formula; space group; system; functional; remark; electron affinity [eV]
InNbO3; -; neutral Nb vacancy in a sheet, 30-atom cell; r2SCAN meta-GGA; doubtful; 4.53
Tl2TeCl2Br4; C2/m; (001) surface, 12.1 Å film; WC; -; 4.19
4H-SiC; P63mc; (10-10) surface, 10.7 Å film, hydrogen-capped; r2SCAN meta-GGA; -; 2.20
BaCaPb; P4/nmm; (101) surface, 4.4 Å film; WC; -; 2.28
Ca2AsH; P4/nmm; (100) surface, 4.4 Å film; r2SCAN+D3(BJ); -; 1.44
Cd5S3Se2; Cm; (010) surface, 8.4 Å film; DFT (PBEsol); -; 4.34
cubic K2GeF6; -; (110) surface, 11.6 Å film; DFT-LDA; -; 2.57
Ta2InSe2S2; Imm2; (100) surface, 6.8 Å film; TM; -; 4.33
ScTaN2; P63/mmc; (11-20) surface, 6.1 Å film; DFT (PBEsol); -; 3.51
Ga5PAs2Sb2; I-4m2; (100) surface, 8.2 Å film; DFT (PBEsol); -; 4.15
PbBiO2Cl; Cmcm; (110) surface, 15.3 Å film; HSEsol; -; 2.84
InGa5Se5S; Cm; isolated sheet, 1 layer; rVV10; doubtful; 4.35
Li2S; P63/mmc; (11-20) surface, 7.8 Å film; r2SCAN meta-GGA; -; 1.36
KMnSbI6; P312; (11-20) surface, 11.3 Å film; HSE06 hybrid DFT; -; 3.81
CsAgCl2; P4/nmm; (100) surface, 12.4 Å film; HSEsol; -; 2.57
HfTiSnS6; -; neutral Ti vacancy in a sheet, 36-atom cell; r2SCAN meta-GGA; -; 5.67
gamma-CsPbI3; Pnma; (001) surface, 8.8 Å film; DFT-LDA; -; 3.41
BiInSb2Te6; Pm; isolated sheet, 2 layers; r2SCAN+D3(BJ); doubtful; 4.79
ordered GeS0.5Te0.5; R3m; (11-20) surface, 8.0 Å film; HSE06 hybrid DFT; -; 3.89
MgMn2O8; P-3m1; isolated sheet, 3 layers; HSEsol; -; 6.57
In2AlPAs2; I-4m2; (100) surface, 4.2 Å film; TPSS; -; 3.48
RbNaHgF6; P312; (11-20) surface, 8.8 Å film; DFT (PBEsol); -; 7.58
ZnBi2F12; -; O_F center (site 2 of 6) in a sheet, 8.33% O; HSE06 hybrid DFT; -; 7.64
HRhS2; Pmn21; isolated sheet, 1 layer; TPSS; -; 4.68
Li2SnF6; P42/mnm; (001) surface, 18.4 Å film; r2SCAN meta-GGA; -; 2.92
In3GaTe2Se2; Pm; sheet, 1 layer; HSE12; doubtful; 4.11
In2AlAsSb2; I-4m2; (100) surface, 8.8 Å film; DFT (PBEsol); -; 3.98
MgSnO2; Ama2; (100) surface, 14.5 Å film; optB86b-vdW; -; 2.62
β-NaFeO2-type LiInS2; -; (100) surface, 6.9 Å film; r2SCAN+D3(BJ)-ATM; -; 3.97
Cd2Zn2S3Se; R3m; (11-20) surface, 6.0 Å film; DFT (PBEsol); -; 3.96
Hf4ZrS8Te2; -; neutral Zr_Hf center (5-fold site) in a sheet, 30-atom cell; r2SCAN meta-GGA; -; 5.00
Hf3ZrS2Se6; Pm; isolated sheet, 2 layers; r2SCAN+D3(BJ); -; 5.11